First-principles data

Task: estimate the r²SCAN with half a core hole result for an O atom (neighbours Zn at 1.86 Å (which has 4 O), Zn at 1.90 Å (4 O), In at 2.09 Å (5 O)) in amorphous In-Ga-Zn-O (In:Ga:Zn = 2:1:3) (defect-free quenched configuration #3, spectral broadening 1 eV, measured ZnO peak used as the energy calibration standard) (remark: not checked against measurements; a learned potential made the glass).
Answer: O K-edge σ_abs at peak 1 of 2 1.13 Mb and O K-edge XAS peak cross-section (peak 2 of 2) 0.61 Mb

Q: What does rev-vdW-DF2//r²SCAN+rVV10 give for the reaction 1/2 H2(g) → H(surface) on H/ZrN(100) with 9.5 H atoms nm⁻² adsorbed on the originally clean surface (surface unit cell of 0.84 nm²) (remark: not checked against measurements)?
A: The mean energy of reaction for building up this coverage from zero is 0.00 eV and the incremental reaction energy, averaged from 7.2 per nm² up to this coverage is -0.07 eV.

Task: estimate the HSE06 on r²SCAN geometries result for SiC (F-43m) (biaxial tension, εxx = εyy, σzz = 0, z ⊥ (100)) (remark: not checked against measurements).
Answer: ideal biaxial strength estimated at the r2SCAN peak strain 58.4 GPa

Task: estimate the transition-state theory on RPBE with PBEsol's prefactor result for a single adatom of Co on Cu(100) with one quarter of its top-layer sites taken by Ru (remark: not checked against measurements; a lower route may have been missed; the slab's magnetism may be an artefact; the added element's arrangement is assumed; the prefactor is assumed, and may be tenfold off).
Answer: exchange rate per path with a surface atom at 25 °C 12 s⁻¹, exchange rate per path with a surface atom at 100 °C 2500 s⁻¹, exchange rate per path with a surface atom at 250 °C 1.1e+06 s⁻¹ and exchange rate per path with a surface atom at 400 °C 3.4e+07 s⁻¹

Task: estimate the optB88-vdW//rev-vdW-DF2 result for CH3C(CH2)NH2 on (010)-oriented NiSi with a mixed Ni/Si terminating layer (crystal axes chosen so that b < a < c) (remark: the same calculation in rev-vdW-DF2 missed its lab check).
Answer: adsorption energy (negative values indicate binding) -2.37 eV and formation energy E_f with respect to gaseous CH4, NH3 and H2 0.85 eV

Q: What does harmonic transition-state theory on optB88-vdW//rev-vdW-DF2 give for the splitting of surface-bound AlH(CH3)2 into adsorbed Al(CH3)2 and one hydrogen adatom on the aluminum-terminated (110) face of Al3Ta precovered with 7.2 bromine atoms per square nanometer (1.4 nm² surface supercell) (remark: the same calculation in rev-vdW-DF2 missed its lab check on clean surfaces' barriers; the surface itself rearranges; the layer rearranges into a lower form than its reference; the layer has a lower arrangement that the search missed; the barrier may be too high, as the path starts above the reactants' lowest state; the saddle has no imaginary mode on a rigid slab; counts from the reactant's rearranged layer; the top may be too high, as its layer is in a higher form than the reactant's; may include a further rebuilding of the surface)?
A: The decadic logarithm of the forward rate coefficient in s⁻¹ at 200 °C is -1.2, the decadic logarithm of the forward rate coefficient in s⁻¹ at 300 °C is 1.0 and the decadic logarithm of the forward rate coefficient in s⁻¹ at 400 °C is 2.6.

Task: estimate the optB88-vdW on rev-vdW-DF2 geometries result for an ordered monolayer of the carboxylic acid C12H24O2 (R-COOH → RCOO* + ½ H2, R = undecyl) on unmodified silver (111) (4.63 molecules per square nanometre, with 1 in the computational cell) (remark: this kind of calculation missed its lab check; such changes were mostly too negative; noisy by about 0.05 eV).
Answer: WF shift vs. uncoated substrate -0.51 eV

Task: estimate the hybrid DFT (HSE06) result for B on Si's site in HfSiO4 (I41/amd) (net spin 2 μB at charge +1 and 1 μB at charge 0) (remark: the same atoms are lower as another defect; from an extrapolated curve; such barriers missed their lab check, and real ones can be far lower).
Answer: classical thermal barrier for hole capture from the 1D configuration-coordinate model, starting charge state 0 0.05 eV and non-radiative hole-capture barrier by Marcus theory, starting from charge state 0 0.05 eV

Q: What does r²SCAN ΔSCF on HSE06 geometries give for an O atom (bonded to 2 Si at 1.62 Å with an angle of 127°; 2.2 Å from the defect's centre; 5.3 Å into the amorphous SiO2 from the interface) at a Si dangling bond (backed by three O) with added Cl (charge 0; 4.6 Å into the amorphous SiO2 from the interface) in a stack of Si(110)–SiO2 interface (remark: atoms' shifts narrowly missed their lab check; one small model of the interface)?
A: The O 1s core-level shift (CLS) referenced to the same atom in the defect-free cell is 0.19 eV.

Q: What does hybrid DFT (HSE06) give for aluminum-site gallium complexed with aluminum-site zinc (GaAl–ZnAl) in alpha-Al2O3 (charge 0, spin 1/2, about C1 symmetry, nucleus: Zn with 5 O at 1.91 to 2.16 Å, part of the defect, 2.26 Å from the atom with the most spin) (remark: HSE06, which gave the structure, may spread the hole too far; the isotropic part lacks core polarization)?
A: The a_iso(⁶⁷Zn) is -33.8 MHz and the Zn-67 anisotropic HFCC A_dip (A∥ = A_iso + 2A_dip) is 8.29 MHz.

Task: estimate the r²SCAN+rVV10 result for a 6-atom Nb cluster on monolayer MoSe2 (lowest form found, unreacted with the surface) (remark: this method missed its lab check; rests on an intact structure that is metastable against reacting with the surface).
Answer: fragmentation energy into adsorbed clusters of 4 and 2 atoms 4.83 eV

Task: estimate the harmonic transition-state theory on RPBE//rev-vdW-DF2 result for the elementary step H2O2* → OOH* + H* on PF3-covered Rh(111) with 3.0 preadsorbed PF3 per nm² (1.01 nm² surface supercell) (remark: only an estimate, as no saddle converged; further bonds break past the saddle).
Answer: decadic logarithm of the forward rate coefficient in s⁻¹ at 200 °C 6.0, decadic logarithm of the forward rate coefficient in s⁻¹ at 300 °C 7.0 and decadic logarithm of the forward rate coefficient in s⁻¹ at 400 °C 7.7

Task: estimate the B3LYP-D4/C-PCM result for the fifth transition state in the aqueous cleavage of the Si-O bond of Si(OSiH3)F2-OSiH3 (a cluster model of SiO2) by F⁻ (6 further explicit waters, etchant at 1 mol/L, associative path; at this point: Si-O breaks).
Answer: Si-O bond distance (bond to the leaving group) 2.475 Å and unsigned wavenumber of the imaginary mode 64 cm-1

Q: What does r²SCAN+rVV10 with HSE06 band edges give for Bi on Se's site in monoclinic As2Se3 (P21/c) (on the 4e site with 2 As neighbours at a mean 2.45 Å) (remark: this method missed its lab check)?
A: The lowest value of q among the stable charge states is -1 e.

Task: estimate the transition-state theory on r²SCAN+rVV10 result for an isolated W adatom at the A-type step (square microfacet) of Re(0001) (remark: this method missed its lab check on barriers).
Answer: jump rate per path parallel to the step at its foot, 25 °C 0.014 s⁻¹, jump rate per path parallel to the step at its foot, 100 °C 11 s⁻¹, jump rate per path parallel to the step at its foot, 250 °C 20000 s⁻¹ and jump rate per path parallel to the step at its foot, 400 °C 1.3e+06 s⁻¹

Q: What does r²SCAN molecular dynamics give for one impact of a neutral 25 eV Ar atom on H-covered Si0.5Ge0.5(100)(2×1) (two H per dimer, one on each atom) (0° incidence (along the normal), aimed 0.1 Å from the top Si atom, passing an H 1.4 Å above the top at 0.50 Å and an Si at the top at 0.10 Å, slab temperature 0 K) (remark: not checked against measurements; a longer run might end differently; not converged with the k-mesh; one trajectory, not a mean)?
A: The number of unrestored bonds in the slab between the remaining atoms, after relaxing is 6 and the number of new bonds in the slab between the atoms that remain, after relaxing is 10.